Calculated properties

AgGa6Zn8 (R-3, No. 148) by r2SCAN => ΔE_f 0.12 eV per atom